crystal & space group & method & zero-frequency electronic refractive index & ε_inf & index of refraction at 589 nm & birefringence Δn at long wavelengths & birefringence (λ = 589 nm) & energy at which direct absorption first reaches 1 per micrometre [eV] \\
\hline
MgHgTe2 & R3m & r²SCAN+rVV10 shifted to the HSE06 gap & 2.82 & 7.94 & 3.04 & 0.122 & 0.006 & 1.06 \\